| compound | system | theory | remark | shortest F-Al distance [Å] | expansion normal to the boundary, relative to the clean one [Å] |
|---|---|---|---|---|---|
| interstitial F at the Σ5 (310)[001] symmetric tilt grain boundary in θ-CuAl2 | 2.2 solute atoms per nm² | r²SCAN | may include another fault beside the boundary | 1.76 | 0.06 |